atomic Cl on Cl-precovered Ru(0001) (5.9 Cl/nm²) (1.02 nm² cell) was studied in r2SCAN+rVV10//rev-vdW-DF2 (remark: the same calculation in rev-vdW-DF2 missed its lab check on clean surfaces), where its Ead (negative = bound) equals -3.44 eV and its change in adsorption energy relative to the clean surface (positive = weaker binding) equals 0.76 eV.

RhCl(PF3)2 on O-precovered Rh(111) (10.2 O/nm²) (1.57 nm² cell) was studied in r2SCAN+rVV10//rev-vdW-DF2 (remark: the same calculation in rev-vdW-DF2 missed its lab check on clean surfaces; the slab's lower magnetic state isn't used), where its Ead (negative = bound) equals -2.92 eV.

H2 on N-precovered Ir(111) (5.8 N/nm²) (1.03 nm² cell) was studied in RPBE//rev-vdW-DF2 (remark: the same calculation in rev-vdW-DF2 missed its lab check on clean surfaces; a stray imaginary mode, so a lower structure may lie near), where its Ead (negative = bound) equals 0.04 eV and its change in adsorption energy relative to the clean surface (positive = weaker binding) equals 0.02 eV.

Within rev-vdW-DF2//r2SCAN+rVV10, AlEt3 adsorbed on chlorinated monoclinic HfO2(-111), with 2.3 terminal Cl and 6.9 bridging Cl per nm² (coverage 0.76 per nm², intact) (remark: not checked against measurements; counts from the monomer, though the vapour can be largely dimers) is found to have an energy of adsorption, negative when adsorption is favorable of -0.72 eV.

Zn(C2H5)2 on I-precovered Mo(110) (5.3 I/nm²) (1.12 nm² cell) was studied in rev-vdW-DF2 (remark: this method missed its lab check on clean surfaces), where its Ead (negative = bound) equals -0.89 eV.